Formula	Case	Functional	Remark	Core-level Ru 3d5/2 binding energy (from the Fermi level, calibrated to one measured line) [eV]	Core-level Ru 3d5/2 binding-energy shift (relative to the substrate's own line) [eV]
(2×2)-O/Ru(0001) (0.25 ML, hcp hollow)	surface Ru atom (bonded to H and 9 Ru, and to Si of the adsorbate; 1.1 Å below the adsorbate-free surface's top heavy atom) beside reacted SiH2(NEt2)2 (split into C8H20N2Si (on O and Ru) and 2 × H (on Ru)), adsorption density 0.57 nm⁻²	RPBE ΔSCF on r2SCAN+rVV10 geometries	its lab check passed, but had no case like this; other products may be lower	279.90	-0.10